When the Sr_La-Zr_La associate in hexagonal La₂O₃ (charge 0, atom: Sr with 7 O at 2.42 to 2.97 Å, part of the defect) is calculated with PBEsol ΔSCF on r2SCAN geometries (remark: such values missed their lab check, which had only other elements), the core-level Sr 3d binding-energy shift (relative to Sr on La's site at charge -1) is 0.26 eV.

When C on O's site next to Sr on Zr's site in monoclinic ZrO2 in P21/c (charge +2, on the O site with 3 Zr at 2.05 to 2.16 Å, atom: Sr with 6 O at 2.34 to 2.48 Å and 1 C at 2.95 Å, part of the defect) is calculated with HSE06 ΔSCF on r2SCAN geometries (remark: such values missed their lab check, which had only other elements), the core-level Sr 3d binding-energy shift (relative to Sr on Zr's site at charge -2) is 2.02 eV.